{"formula": "SrxCa1−xWO4 (x = 0.65)", "sg": "I4_1/a", "case": "chemically disordered alloy", "xc": "HSE06", "calculated band gap [eV]": 5.9}
{"formula": "BaSb2Se4", "sg": "P2_1/c", "case": "missing Ba atom (VBa), crystallographic site 4e, x/a = 0.16, y/b = 0.19, z/c = 0.11", "xc": "r2SCAN+rVV10 with HSE06 band edges", "transition level above valence band (+2/0) [eV]": 0.05, "transition level below conduction band (+2/0) [eV]": 1.59, "transition level above valence band (0/-2) [eV]": 0.39, "transition level below conduction band (0/-2) [eV]": 1.25}
{"formula": "NbV2O7", "sg": "Pa-3", "xc": "r2SCAN+U", "volume [Å³ per atom]": 17}
{"formula": "WMoSe4", "sg": "P-6m2", "case": "Mo vacancy, in the growth that favours it most", "xc": "r2SCAN+rVV10 with HSE06 band edges", "formation energy with Fermi level at valence band top (charge +2) [eV]": 4.03, "formation energy with Fermi level at valence band top (charge +1) [eV]": 3.64, "formation energy with Fermi level at valence band top (charge 0) [eV]": 3.62, "formation energy with Fermi level at valence band top (charge -1) [eV]": 4.00, "formation energy with Fermi level at valence band top (charge -2) [eV]": 4.96, "formation energy with Fermi level at valence band top (charge -3) [eV]": 6.38}
{"formula": "ScCrO3", "sg": "Pnma", "case": "(001) surface, ending in 2 O over O, from the bulk band edges", "xc": "r2SCAN+U", "ionization potential [eV]": 5.6}
{"formula": "RbKS", "sg": "Pnma", "case": "Ba atom occupying a Rb lattice site (BaRb)", "xc": "r2SCAN+rVV10 with HSE06 band edges", "transition level above valence band (+1/0) [eV]": 3.33, "transition level below conduction band (+1/0) [eV]": 0.08}
{"formula": "tetragonal stannous oxide", "case": "H–N defect pair (H_i–N_O)", "xc": "r2SCAN", "binding energy (positive if they attract) (N_O(-1) + H_i(+1) → N_O–H_i(0)) [eV]": 0.78}
{"formula": "cubic perovskite BZO", "case": "O self-interstitial (O_i)", "xc": "r2SCAN with HSE06 band edges", "remark": "further charges may be stable", "zero phonon line (hole capture at charge -2) [eV]": 2.43, "relaxation energy (hole capture at charge -2) [eV]": 1.36, "mean phonon energy (hole capture at charge -2) [meV]": 42, "classical barrier to nonradiative capture (hole capture at charge -2) [eV]": 0.21, "emission peak if radiative (hole capture at charge -2) [eV]": 1.07, "emission width at 300 K (hole capture at charge -2) [eV]": 0.69}
{"formula": "Al2Se3", "sg": "P3m1", "xc": "r2SCAN+rVV10", "formation energy [eV per atom]": -1.0, "expt.": "Al2Se3 (phase not stated): formation enthalpy = -542.7 kJ/mol (298 K)"}
{"formula": "beta-trisilicon tetranitride", "sg": "P6_3/m", "case": "P–C defect pair (PSi–CSi)", "xc": "HSE06", "remark": "C_Si–P_Si(-5) can rearrange into a lower defect; C_Si–P_Si(-5) has rearranged away from the named sites; the host may rearrange around C_Si–P_Si(-5); C_Si–P_Si(-5) may not be converged; some electrons of C_Si–P_Si(-5) may be the host's own", "transition level above valence band (-3/-5) [eV]": 5.30, "transition level below conduction band (-3/-5) [eV]": 0.48}
{"formula": "Ca2NiSn2", "sg": "C2/m", "case": "(001) surface, ending in Ca over Sn", "xc": "r2SCAN", "tensile surface stress averaged over directions [N/m]": 0.9}
{"formula": "PtGeS4", "sg": "P2/m", "xc": "r2SCAN+rVV10", "layer ionisation energy [eV]": 6.39, "layer electron affinity [eV]": 4.97, "layer thickness between outermost nuclei [Å]": 2.69, "layer spacing in the crystal [Å]": 5.60, "shortest contact between layers [Å]": 3.51}
{"formula": "GeNb2Te4", "sg": "P2_1/c", "case": "H in an interstitial position (H_i), at the chemical potential limit most favorable to the defect", "xc": "r2SCAN+rVV10 with HSE06 band edges", "formation energy with Fermi level in mid gap [eV]": 1.68}
{"formula": "SrFeTeO6", "sg": "C2", "xc": "r2SCAN", "net magnetic moment [μB per atom]": 0.0}
{"formula": "Fe5B2", "sg": "Cmmm", "case": "(001) slab, outermost layer 3 Fe, subsurface Fe2B2 and, on the other side, outermost layer Fe2B2, subsurface 3 Fe", "xc": "r2SCAN", "mean surface energy [J/m²]": 2.99, "mean tensile surface stress averaged over directions [N/m]": 1.7}
{"formula": "LaGaTe2", "sg": "P2_1/m", "case": "H in an interstitial position (H_i)", "xc": "HSE06", "remark": "further charges may be stable", "transition level above valence band (+1/-1) [eV]": 1.11, "transition level below conduction band (+1/-1) [eV]": 0.42}
{"formula": "3R-molybdenum(IV) telluride", "case": "Re atom occupying a Mo lattice site (ReMo)", "xc": "r2SCAN+rVV10 with HSE06 band edges", "emission width at 300 K (hole capture at charge 0) [eV]": 0.23}
{"formula": "zinc(II) sulfide", "sg": "P6_3mc", "case": "(11-20) slab, outermost layer ZnS, subsurface ZnS", "xc": "r2SCAN", "tensile surface stress averaged over directions [N/m]": 0.2}
{"formula": "chromium diboride", "sg": "P6_3/mmc", "case": "(0001) slab, outermost layer Cr, subsurface 2 B", "xc": "r2SCAN", "work function [eV]": 5.1, "expt.": "CrB2 (P6/mmm): work function = 3.18 eV"}
{"formula": "Ga4Sb3As", "sg": "P-43m", "case": "(100) slab, outermost layer a half layer of Sb, subsurface 2 Ga, from the bulk band edges", "xc": "HSE06", "electron affinity [eV]": 4.5}
{"formula": "germanium(IV) sulfide", "sg": "P2_1/c", "xc": "HSE06", "calculated layer band gap [eV]": 3.73}
{"formula": "α-hexaboron monoxide", "case": "H in an interstitial position (H_i)", "xc": "r2SCAN with HSE06 band edges", "transition level above valence band (+1/0) [eV]": 2.70, "transition level below conduction band (+1/0) [eV]": 0.11}
{"formula": "AgCuCdSiSe4", "sg": "I-4", "case": "Al atom occupying a Si lattice site (AlSi)", "xc": "DD-RSH-CAM", "transition level above valence band (0/-1) [eV]": 0.69, "transition level below conduction band (0/-1) [eV]": 1.16}
{"formula": "MnTi2Se6", "sg": "C2/m", "xc": "r2SCAN+rVV10", "volume [Å³ per atom]": 22}
{"formula": "Mn2SnBr6", "sg": "C2/m", "xc": "r2SCAN+U+rVV10", "nearest neighbours (Mn–Br) [Å]": 2.69, "nearest neighbours (Sn–Br) [Å]": 2.96}
{"formula": "Sr2Zr3O8", "sg": "C2/m", "case": "Cl on O's site, site 4i at 0.4 0 0.55", "xc": "r2SCAN with HSE06 band edges", "remark": "further charges may be stable", "emission width at 300 K (hole capture at charge 0) [eV]": 0.68}
{"formula": "Al2O3", "case": "Si migration by the interstitial mechanism, corundum, charge +4", "xc": "HSE06", "remark": "r2SCAN's barrier changed by +0.51 eV from the smaller supercell to the larger, so it may not be converged in the cell's size; r2SCAN's value in the smaller cell, where this and the later corrections are taken, differs from the larger cell's by 0.51 eV; this method missed its lab check", "migration barrier (in all three dimensions) [eV]": 3.21}
{"formula": "V2CSe2", "sg": "P-3m1", "xc": "r2SCAN+rVV10", "net magnetic moment [μB per atom]": 0.0}
{"formula": "HgInAsSe", "sg": "R3m", "case": "N atom occupying a Se lattice site (NSe)", "xc": "HSE06", "transition level above valence band (0/-1) [eV]": 0.02, "transition level below conduction band (0/-1) [eV]": 0.18}
{"formula": "ErMoO4F", "sg": "P2_1/c", "case": "Mg atom occupying an Er lattice site (MgEr)", "xc": "r2SCAN with HSE06 band edges", "remark": "further charges may be stable", "emission width at 300 K (electron capture at charge 0) [eV]": 0.87}
{"formula": "AgCuAl2Te4", "sg": "I-4", "xc": "r2SCAN+rVV10", "energy above hull [meV/atom]": 7, "cohesive energy [eV/atom]": 3.49, "density [g/cm³]": 5.34, "formation energy with spin-orbit coupling [eV/atom]": -0.381}
{"formula": "Sr2VN3", "sg": "C2/c", "case": "(010) slab, outermost layer 2 Sr, subsurface 2 N, from the bulk band edges", "xc": "HSE06", "electron affinity [eV]": 0.2}